BaSiTe3 (100) (P-1, #2), 16.9 Å thick layer by SCAN+rVV10 -> calculated direct band gap 1.441 eV
Hg4MgSTe4 (100) (Imm2, #44), 9.1 Å thick layer by r2SCAN -> calculated direct band gap 0.722 eV
SbAsO3 (P21/c), sheet, 2 layers by LDA -> calculated direct band gap 3.770 eV
AsRuSb (010) (P21/c, #14), 16.1 Å thick layer by HSEsol -> calculated direct band gap 0.620 eV
BeOsSi (I4mm, #107) by HSE03 -> calculated direct band gap 2.171 eV, directionally averaged hole effective mass (harmonic mean) 0.295 m0
Cl2H2MgO (Pnma, #62) by TPSS -> calculated direct band gap 5.913 eV
ordered Hf0.75Zr0.25S2 (R-3m, #166), 2D form, N = 2 layers by HSE06+D3 -> calculated direct band gap 1.938 eV
FI2La (P63/mmc, #194), 2D form, N = 4 layers by TPSS -> calculated direct band gap 2.745 eV
double perovskite LuNbO6Sr2 (010), 8.7 Å thick layer by HISS -> calculated direct band gap 5.171 eV
AlMg2NaS4 (100) (I-42m, #121), 12.0 Å thick layer by HSE06 -> calculated direct band gap 3.142 eV
cadmium(II) selenide (Pmmn, #59) by r2SCAN -> calculated direct band gap 1.135 eV [measured: CdSe (hexagonal, P63mc): band gap = 1.74 eV]
Al4NP3 (R3m), (11-20) surface, 7.4 Å film by r2SCAN -> calculated direct band gap 2.124 eV